DFT results

According to DFT (r2SCAN), B10NiY2 in Pbam has an ε_1 at 633 nm of 4.8 and an imaginary part of the relative permittivity at 633 nm of 14.

According to DFT (r2SCAN), PdAu2Sn3 in R-3c has an ε_1 at 633 nm of -21 and an imaginary part of the relative permittivity at 633 nm of 24.